Formula; Space group; Functional; Optical dielectric constant (real part, 633 nm); Imaginary relative permittivity (2nk) at 633 nm
LaPtAg; Pnma; r²SCAN; -0.78; 12
Zn8PdIr2; Immm, #71; r²SCAN; -4.3; 18
Ag2LaBa; P4/mmm, #123; r²SCAN; -0.09; 11
Au3SbTe; R3m, #160; r2SCAN+rVV10; 22; 12
Ga2Ir2AcLi; P-3m1, #164; r²SCAN; -9.4; 24
GaFe4Ti5; P4/mmm, #123; r²SCAN; 3.2; 22
InAg2MgBa; I-4m2, #119; r²SCAN; -12; 8.4
In5RhMg2; Cmcm, #63; r²SCAN; -22; 29
Ir4MgBa2Si4; Cmcm, #63; r²SCAN; 4.6; 15
NiCuIn3; Imma; r²SCAN; -8.6; 21
Ca2As; I4/mmm, #139; r2SCAN+rVV10; 8.0; 5.1
AuYSb; P63/mmc, #194; r²SCAN; 8.8; 22